r²SCAN+rVV10 gives MnInGaS4 (space group R3m) a N(EF) of 0.13 per eV per atom.
r²SCAN predicts that NiRh2Al3 (space group P4/mmm) has an average Bader charge of Ni of -1.70 e, an average Bader charge of Rh of -2.15 e and an average Bader charge of Al of 2.00 e.